GGA-PBEsol predicts that HfZr4Ga (space group P4/mmm) has an E_f of -0.17 eV/atom. MACE-MPA-0 (machine-learned potential) predicts that Co2Al2Si (space group P-3m1, No. 164) (ε_[0001] = +1%, uniaxial) has a cell volume per atom of 13.0 Å^3/atom. GGA-PBEsol predicts that Pb2BiNbO6 (space group P4/mmm, No. 123) has an electronic density of states near the Fermi level (within about 0.2 eV) of 0.213 states/eV per atom. r²SCAN gives Cd2Zn3Te5 (space group I-4m2) (+1.2% shear strain between [100] and [001]) a lowest ω_opt(Γ) (< 0 if imaginary) of 32.44 cm^-1. DFT-LDA predicts that AgSnGaF6 (space group P3) has a me* of 0.71 m_e. HLE17 predicts that ZrNbGe (space group I4/mmm) has an electronic density of states near the Fermi level (within about 0.4 eV) of 0.595 states/eV per atom. HSE12s gives Sc2HfS4 (space group Cmmm, No. 65) a calculated bandgap energy of 0.00 eV. GGA-PBEsol gives Cs2MnF2Cl4 (space group I4/mmm, No. 139) an E_f of -1.92 eV/atom. r²SCAN predicts that InGaTeS5 (space group P1) has a ρ of 3.517 g/cm^3, an average distance from each atom to its closest neighbor of 2.308 angstrom, a b of 6.702 angstrom and an average distance from In to its 4 nearest neighbors of 2.501 angstrom. SevenNet-l3i5 (machine-learned potential) predicts that SrMgZnAl2 (space group Imm2, No. 44) has a cell volume per atom of 22.9 Å^3/atom. HSE06+BSE predicts that ZrSnO4 (space group P2_1/c, No. 14) has a BSE refractive index at 589 nm of 2.103. r2SCAN+D4 predicts that Cd7S4Se3 (space group Imm2, No. 44) has a cell volume per atom of 26.5 Å^3/atom. GGA-PBEsol gives Na5LiO6 (space group R32, No. 155) a relative permittivity εr (electronic contribution, averaged over directions) of 2.659, an isotropically averaged refractive index n(λ → ∞) of 1.631 and an extraordinary minus ordinary refractive index of 0.153. r²SCAN predicts that Sr4SeTe3 (space group Cmmm, No. 65) (remark: without LO-TO splitting) has a highest optical phonon frequency at Γ of 159 cm^-1. GGA-PBEsol predicts that Mg3Zn2O5 (space group R-3m, No. 166) has a cell volume per atom of 9.5 Å^3/atom. r2SCAN+D3(BJ) predicts that Cu2SnCl6 (space group R3, No. 146) ((0001) biaxial strain, ε = +3%) has a perpendicular strain ε⊥ along the (0001) normal of -1.308 %. r²SCAN predicts that Ca4Si2SeS7 (space group Pm, No. 6) (remark: doubtful) has a me* of 1.02 m_e. LDA+SOC gives LaZn2 (space group P6/mmm, No. 191) an electronic density of states near the Fermi level (within about 0.4 eV) of 0.938 states/eV per atom. MN15 gives AlB2N3 (space group Imm2, No. 44) (P = 2 GPa) a calculated minimum direct band gap of 6.498 eV. PBEsol+DMFT gives MoV2 (space group Fd-3m, No. 227) a calculated bandgap energy of 0.00 eV. GGA-PBEsol gives MoW3N8 (space group P-6m2) a hole conductivity effective mass (directional harmonic mean) of 0.427 m_e, a G_VRH of 235.2 GPa, a Young's modulus (Voigt–Reuss–Hill average) of 582.7 GPa, a C11 of 599.6 GPa, a C12 of 191.3 GPa and a C13 of 211.1 GPa. r²SCAN gives Ga4BAs5 (space group I-4m2, No. 119) (ε_[100] = -2%, uniaxial) a lowest ω_opt(Γ) (< 0 if imaginary) of 64.05 cm^-1. GGA-PBEsol gives Ta9Sn2Pb (space group C2/m, No. 12) ((100) biaxial strain, ε = -2.4%) an electronic density of states near the Fermi level (within about 0.4 eV) of 0.744 states/eV per atom, an E_strain of 10.72 meV atom⁻¹ and a mean in-plane stress σ∥ (positive = tensile) of -3.424 GPa. PET-OMat-S (machine-learned potential) predicts that Sc3IrRuTl (space group I4/mmm, No. 139) has a G_VRH of 47.87 GPa, a Young's modulus (Voigt–Reuss–Hill average) of 122.4 GPa, a maximum zone-centre vibrational frequency of the computational cell of 314.2 cm^-1, a ΔE_mix vs. P4/mmm Sc3Ru2Tl and P4/mmm Sc3Ir2Tl of -18.18 meV atom⁻¹, a νH of 0.278 and a polycrystalline longitudinal sound velocity of 4.101 km s⁻¹.